compound  symmetry  theory  result
MgPt2Ga  No. 225  r2SCAN  density 13.43 g/cm³; mean distance to the nearest neighbour 2.689 Å; lattice constant a 6.211 Å; mean distance from the Pt site to its 8 nearest neighbours 2.689 Å
Ba2LaSbO6  No. 123  r2SCAN  density 6.241 g/cm³; mean distance to the nearest neighbour 2.285 Å; lattice constant a 4.403 Å; lattice constant c 8.665 Å; mean distance from the La site to its 4 nearest neighbours 2.201 Å